DFT results

1. TlSc2F7 (Cmmm): r²SCAN cV(298 K) 0.499 kJ/(kg K)